When the reaction Ru(CH2CHCHCH2)(PhEt)* → Ru(CH2CHCHCH)(PhEt)* + H* on Ru(0001) precovered with 7.5 CO per nm² (1.59 nm² cell, PhEt: ethylbenzene) is calculated with harmonic transition-state theory on optB88-vdW//rev-vdW-DF2 (remark: the same calculation in rev-vdW-DF2 missed its lab check on clean surfaces' barriers; may be too fast, as any rise to the separated fragments isn't counted), the log10 of the probability of reaction per impinging gas molecule at 300 °C, provided the layer does not block it is 0.0.